harmonic transition-state theory on optB88-vdW//rev-vdW-DF2 predicts that *MoO₂Cl₂ → *MoO₂Cl + *Cl on Mo(110) predosed with zinc to 14.3 atoms nm⁻² (1.12 nm² of surface per periodic cell) (remark: the same calculation in rev-vdW-DF2 missed its lab check on clean surfaces' barriers; may be too fast, as any rise to the separated fragments isn't counted) has a log10 of the forward rate constant in s⁻¹ (200 °C) of 11.0, a log10 of the forward rate constant in s⁻¹ (300 °C) of 11.3, a log10 of the forward rate constant in s⁻¹ (400 °C) of 11.5 and a log10 of the reaction probability per collision from the gas (300 °C) of 0.0.

rev-vdW-DF2//r²SCAN+rVV10 gives the reaction Hf(NMe2)4 → C8H23HfN4* + H* (by C-H scission; Hf(NMe2)4 = tetrakis(dimethylamido)hafnium) at a full inhibitor layer of butanal (bound by butanal → C4H7O* + ½ H2; 3.8 per nm²) on bare Ru(0001) (1.57 nm² cell) (remark: not checked against measurements; a product has no bond to the surface, and might desorb) a reaction energy (from the separated reactants to the adsorbed products) of 0.18 eV.

r²SCAN+rVV10 predicts that a supported W_2 cluster on NH₂- and NH-covered β-Si₃N₄(101̄0) (4.5 and 4.5 per nm², respectively) (lowest-energy geometry found, no chemical reaction with the support) (remark: this method missed its lab check; may include a change of the surface itself; rests on an intact structure that is metastable against reacting with the surface) has a binding energy per atom against isolated adatoms (positive if bound) of 1.98 eV and an energy to detach one atom as an isolated adatom of 3.95 eV.

rev-vdW-DF2 predicts that an antiparallel MoSe₂-on-WSe₂ heterobilayer with AbA BaB stacking (sites lettered from the bottom, anions in capitals, strained to a common lattice, in an applied vertical field D/ε0, positive upward, atoms held fixed, steps are vacuum above minus below, without the applied field's own drop) (remark: not checked against measurements) has an electrostatic potential step at -2 V/nm of -2310.8 mV, an electrostatic potential step at -1 V/nm of -1175.1 mV, an electrostatic potential step at -0.4 V/nm of -493.5 mV, an electrostatic potential step at 0 V/nm of -39.7 mV, an electrostatic potential step at 0.4 V/nm of 414.3 mV and an electrostatic potential step at 1 V/nm of 1095.4 mV.

G0W0@r²SCAN + r²SCAN+rVV10 relaxation energies predicts that the Cl_Sb defect in B3 aluminum antimonide (remark: a charge may not be stable; spin-orbit coupling matters here, and is left out; not converged with the cell's size; not checked against measurements) has a transition level above valence band (0/-2) of 1.68 eV.

DFT-HSE06 gives B on Si's site next to interstitial H in α-quartz SiO2 (space group P3221) (charge +1, spin 1/2, about C1 symmetry, nucleus: O with 1 B at 1.37 Å and 1 Si at 1.63 Å, 2.38 Å from the atom with the most spin) (remark: HSE06, which gave the structure, may spread the hole too far) a principal ¹⁷O hyperfine value (smallest in size) of 1.50 MHz, a principal ¹⁷O hyperfine value (middle in size) of 2.69 MHz, a principal ¹⁷O hyperfine value (largest in size) of -10.9 MHz and a core-polarization part of the isotropic ¹⁷O hyperfine coupling of 3.46 MHz.

DFT-r2SCAN gives a technetium substitutional on hafnium in monoclinic hafnia (spin-polarized, total moment 0 μB at charge state +3 and 1 μB at charge state +2) (remark: such values missed their lab check) an emission width at 0 K (electron capture at charge +3) of 0.48 eV.

DFT-r2SCAN predicts that an extra In atom in hydrogenated amorphous silicon, with 10% H (charge +2, mean over cells' lowest sites) (remark: this method missed its lab check; a learned potential made the glass; charge or spin leaves the guest in some cells) has a distance from In to its nearest atom of 2.79 Å.

a collision-limit estimate on ωB97M-V//PBE0-D3(BJ) predicts that the gas-phase reaction LaCp2Me → LaCp2 + Me (remark: not checked against measurements) has a log10 of an upper bound on the high-pressure rate constant in s⁻¹ (200 °C) of -13.7, a log10 of an upper bound on the high-pressure rate constant in s⁻¹ (300 °C) of -8.4 and a log10 of an upper bound on the high-pressure rate constant in s⁻¹ (400 °C) of -4.7.

r²SCAN+rVV10 predicts that a freestanding (111) film of cubic-phase CeO₂ (fluorite, space group Fm-3m) with a thickness of 6 cation layers (clean surface) (remark: not checked against measurements; the k-mesh can miss a band edge) has an electron affinity (from the bulk band edge, mean of both faces) of 4.49 eV.

DFT-r2SCAN gives a Zn atom (bonded to 4 O; 2.78 Å from the defect) at an O vacancy (charge +2; the missing O was bonded to 1 In and 3 Zn; nearest metals Zn at 2.1 Å, In at 2.2 Å, Zn at 2.7 Å, Zn at 2.8 Å and Ga at 3.3 Å) in amorphous InGaZnO4 of low density (5.53 g/cm³) (remark: such values missed their lab check; a learned potential made the glass) a quadrupole coupling C_Q of ⁶⁷Zn of 17.9 MHz and a field-gradient asymmetry η of 0.36.

DFT-PBEsol gives 2-atom Sn nucleus on a Ti(0001) substrate (lowest-energy geometry found, no chemical reaction with the support) (remark: the same calculation in r2SCAN+rVV10 missed its lab check; the program warned about an electronic state; the slab's magnetism may be an artefact) a binding energy per atom against isolated adatoms (positive if bound) of 0.09 eV, an energy to detach one atom as an isolated adatom of 0.18 eV and a binding energy per atom against free atoms (positive if bound) of 4.65 eV.

r²SCAN with HSE06 band edges predicts that the F_O defect in B-tantala (2-coordinate 8f site with Ta neighbors at d_mean = 1.92 Å, in the growth limit that most favors the defect, μ_F = -4.48 eV and μ_O = -4.29 eV taking the pure elements as zero) (remark: not checked against measurements) has a formation energy with Fermi level at valence band top (charge +1) of -3.71 eV and a formation energy with Fermi level in mid gap of -1.34 eV.

r²SCAN+rVV10 gives the reaction Si-O + H2O → Si-OH + H-O of one molecule with one Si-O bond in organosilicate glass (SiCOH) with CH2 as a quarter of its bridges (modelled as Si32C16O48H32) (at one 1.63 Å bond picked as typical, with the attacked Si bonded to 4 O, and the leaving O to 2 Si at an angle of 144° to the bond) (remark: not checked against measurements; the glass is a bond-switching model) an energy of the molecule beside the bond before it reacts (relative to the free gas and the empty glass) of -0.43 eV.

DFT-r2SCAN predicts that polar orthorhombic (Pca21) ZrO₂ with Ce on 3.12% of the cation sites (fully relaxed at zero stress, one Zr₃₁CeO₆₄ special quasirandom structure, uniform switching path that exchanges the polar and spacer layers) (remark: not checked against measurements) has a switching barrier of 35.9 meV per formula unit, an energy of the reversed state relative to the start, with the dopants left in place of 0.0 meV per formula unit and a spontaneous polarization (half the charge switched along c) of 50.3 μC/cm².

RPBE on r²SCAN+rVV10 geometries predicts that a polar o-phase (Pca21) Hf₀.₅Zr₀.₅O₂ (111) layer between two grounded V (111) contacts (6 cation layers, ordered cation arrangement, mismatch taken up by straining the bcc V, abrupt interfaces, no domain walls, P = 0 taken at cubic fluorite) (remark: the same calculation in HSE06 missed its lab check; an electrode reconstructed) has an electron barrier (interface that the polarization points away from) of 0.85 eV, an electron barrier (interface that the polarization points toward) of 1.03 eV, a hole barrier (interface that the polarization points away from) of 3.27 eV and a hole barrier (interface that the polarization points toward) of 3.09 eV.